First-principles data

crystal	symmetry	functional	elastic constant C44 [GPa]	Poisson's ratio (Hill average)	longitudinal speed of sound in a polycrystal [km/s]	transverse speed of sound in a polycrystal [km/s]	elastic Debye temperature [K]
CaPbS2	No. 123	r²SCAN	23.37	0.254	4.517	2.595	292.9
gallium sesquisulfide	No. 109	SevenNet-0 (machine-learned potential)	15.64	0.265	3.842	2.171	244.0
Co2NiCu2	No. 166	PET-OMat-S (machine-learned potential)	59.02	0.317	5.492	2.841	423.3
Ag2GaBS4	No. 82	PET-MAD-S 1.6 (machine-learned potential)	14.38	0.385	4.574	1.981	250.5